Calculated properties

Crystal  Case  Method  Remark  Result
electron-attachment-induced fragmentation of vapor-phase SiOClBr into SiOCl⁻ and neutral Br  -  B2GP-PLYP-D3(BJ)//ωB97X-D3(BJ)  not checked against measurements  0 K thermochemical threshold energy 0.48 eV
transition state of the gas-phase ligand exchange Ti(N(CH3)2)4 + BH3 → TiH(N(CH3)2)3 + BH2N(CH3)2  singlet path, step 2 of 2  ωB97X-D3(BJ)  -  B-N internuclear distance for the bond formed in going from reactants to products 1.42 angstrom; MBO(B–N) for the bond formed during the reaction 1.22
methylated a-SiO2 representing SiOCH, with surface densities of 2.8 nm⁻² for Si-CH3 and 1.4 nm⁻² for OH  reaction [C4H10O3Si]H* + Ru(EtCp)2 → [C4H10O3Si]Ru(EtCp)* + EtCpH (Ru(EtCp)2 = bis(ethylcyclopentadienyl)ruthenium) at a full inhibitor layer of butyltrihydroxysilane (bound by Si(nBu)(OH)3 → SiC4H11O3* + H*; 2.8 per nm²), less one molecule per cell,, 1.45 nm² cell  ωB97M-V//r2SCAN+rVV10  not checked against measurements; one patch of a glass that a learned potential made; the slab may have a lower form  reaction energy to the adsorbed products, relative to the separated reactants 0.45 eV
P21/c monoclinic phase of ZrO2 with Mg dopants at 3.12% of cation sites and charge-neutralizing O vacancies at 1.56% of sites  clamped to the polar phase's (111) plane at +2% biaxial strain, in its own lowest orientation, one quasi-random Zr31MgO63 cell  DFT-r2SCAN  not checked against measurements  relative energy with respect to the ferroelectric Pca2_1 film -12.4 meV per formula unit
free pair of neutral titanium and palladium atoms  lowest electronic state found, relative to the separate atoms  scalar-relativistic PBE0  not checked against measurements  interaction energy at a separation of 2 Å -1.895 eV
a-InGaO (In:Ga = 1:1)  Ga atom (bonded to 5 O; 3.44 Å from the defect) at interstitial H (charge -1; as H on metal; nearest metals In at 1.8 Å, Ga at 2.1 Å, In at 2.3 Å, Ga at 3.3 Å and In at 3.4 Å)  DFT-r2SCAN  such values missed their lab check; a learned potential made the glass; usually not the lowest form at this charge  C_Q (e²qQ/h) of ⁷¹Ga -8.4 MHz; ηQ 0.52
AlN(10-10), with one F on each top Al and one H on each top N, after adsorbing 4.3 HF per nm²  0.93 nm² cell  r2SCAN+rVV10  a rebuilt layer, which a real surface needn't reach  HOMO level of the slab's upper half relative to vacuum -6.91 eV; CBM of the slab's upper half vs. vacuum -2.50 eV
Si(111), with one OH on each top Si atom  etch step (*Si)3Si(OH) + HF(g) → (*Si)3SiF + H2O(g) (HF replacing OH), 1.15 nm² cell  RPBE//r2SCAN+rVV10  not checked against measurements  adsorption energy of the unreacted molecule (negative = exothermic) -0.39 eV; reaction energy ΔE = E(separated products) − E(separated reactants) -0.37 eV; ΔE_rxn (separated reactants → adsorbed products, before desorption) -0.13 eV; E_des of the gaseous product -0.24 eV
polar Pca2₁ Hf0.5Zr0.5O2 containing Ni on 6.25% of cation sites together with compensating O-site vacancies on 3.12% of O sites  stress-free, one quasi-random Hf15Zr15Ni2O62 cell, single domain, axis 1 the long one and 3 along the polarization as counted from fluorite  DFT-r2SCAN  not checked against measurements  elastic stiffness C11 337 GPa; elastic stiffness C22 375 GPa; elastic stiffness C33 388 GPa; elastic stiffness C23 130 GPa; elastic stiffness C13 106 GPa; elastic stiffness C12 134 GPa
amorphous phase of InGaZnO4 (3 K/ps quench)  O atom (neighbours In at 2.16 Å (which has 6 O), In at 2.18 Å (6 O), In at 2.19 Å (6 O); 3.76 Å from the defect) at an O vacancy (charge 0; the missing O was bonded to 2 Ga and 1 Zn; nearest metals Zn at 1.4 Å, Ga at 1.6 Å, Ga at 2.6 Å, Ga at 3.2 Å and Zn at 3.5 Å), 1 eV broadening, energy scale calibrated to ZnO's measured peak  r2SCAN with a full core hole  such values missed their lab check; a learned potential made the glass  photon energy at which the O K-edge absorption cross section first reaches 0.25 Mb 531.04 eV; O K-edge XAS intensity-weighted average energy (IWAE, 528–548 eV) 537.95 eV; O K-edge XAS peak position (1st of 2 peaks) 532.6 eV; energy of the 2nd of 2 peaks in the O K-edge XANES 537.4 eV
gas-phase reaction GeH3(NHMe) → GeH2 + MeNH2  -  transition-state theory on ωB97M(2)//PBE0-D3(BJ)  not checked against measurements  log10 of the high-pressure-limit rate constant in s⁻¹ at 200 °C -12.7; log10 of the high-pressure-limit rate constant in s⁻¹ at 300 °C -8.2; log10 of the high-pressure-limit rate constant in s⁻¹ at 400 °C -5.0
adsorbate-free Ru (0001) facet  surface Ru atom (bonded to 9 Ru, and to Cl of the adsorbate; level with the adsorbate-free surface's top heavy atom; one of 5 alike) beside reacted SiMeCl3 (split into CH3Cl2Si (on Ru) and Cl (on Ru)), coverage 0.99 per nm²  r2SCAN ΔSCF on r2SCAN+rVV10 geometries  its lab check passed, but had no case like this; other products may be lower  BE(Ru 3d5/2) relative to the Fermi edge with single-line experimental calibration 279.74 eV; Ru 3d5/2 relative binding energy (substrate line set to zero) -0.25 eV; Ru 3d5/2 initial-state shift vs. the substrate line -0.20 eV; ΔBE_final(Ru 3d5/2) vs. substrate peak -0.05 eV
FeCl2(10-14) surface  reaction Fe(PMe3)2* + 2 Cl* → Fe vacancy + FeCl2(PMe3)2(g) at a top Fe atom (originally bonded to 5 Cl), 1.50 nm² cell  HSE06-D3(BJ)//r2SCAN+rVV10  not checked against measurements; includes a rearrangement of the surface; the vacancy's form may be peculiar to r2SCAN+rVV10  energy change on desorption of the etch product 3.13 eV
reaction Co(SiCl3)(CO)4(g) + e⁻ → Co(CO)4(g) + SiCl3⁺(g) + 2e⁻  -  ωB97M-V//ωB97X-D3(BJ)  not checked against measurements; the double hybrid and the other functionals disagree  0 K thermochemical threshold energy 10.31 eV
F-covered diamond(100) at 2.0 F atoms/nm², starting from the clean (2×1) symmetric-dimer surface  reaction 1/2 F2(g) → F(surface), 1.01 nm² cell  r2SCAN+rVV10  this method missed its lab check on metals; r2SCAN+rVV10's magnetism here may be an artefact  average ΔE of reaction over the coverage range from zero to the present coverage -3.98 eV
gaseous InH(NMe2)  name: (dimethylamido)hydridoindium  ωB97M-V//ωB97X-D3(BJ)  -  In 5p character of the orbital vacated on vertical ionization 41 %; In 5s character of the orbital vacated on vertical ionization 29 %; H 1s character of the orbital vacated on vertical ionization 14 %; N 2p character of the orbital vacated on vertical ionization 5 %; residual weight of the vertically ionized orbital after projecting out the occupied free-atom shells 7 %; root-mean-square orbital radius r_rms of the electron removed by vertical ionization 1.9 angstrom